1. amorphous form of InGaZnO4, O atom (bonded to 3 In and 1 Zn at 1.87 to 2.60 Å), defect-free, quenched sample 2: DFT-r2SCAN (remark: such values missed their lab check; a learned potential made the glass; the sign means little, as η is near 1) ¹⁷O QCC (C_Q) 1.29 MHz, EFG asymmetry parameter η 0.97